N adsorbed as a single atom on Ru(0001) carrying 1.9 C5H4CH3 fragments/nm², 1.59 nm² cell / r2SCAN+rVV10//rev-vdW-DF2 (remark: the same calculation in rev-vdW-DF2 missed its lab check on clean surfaces; the clean surface's cell may differ in width) / adsorption energy difference from the bare surface (positive if weaker) 0.00 eV
Mo((CH3)3CN)2Cl2 adsorbed on Mo(110) precovered with 24.0 B per nm², 1.75 nm² cell / rev-vdW-DF2 (remark: this method missed its lab check on clean surfaces; an adsorbed state may be short-lived; it may split as it lands; the search may have missed a lower arrangement of the layer; the clean surface was searched harder than the layer) / adsorption energy difference from the bare surface (positive if weaker) 2.01 eV
C2H5 adsorbed on Rh(111) precovered with 1.9 (MeCp) per nm², 1.57 nm² cell / optB88-vdW//rev-vdW-DF2 (remark: the same calculation in rev-vdW-DF2 missed its lab check on clean surfaces; the clean surface's cell may differ in width) / adsorption energy difference from the bare surface (positive if weaker) 0.02 eV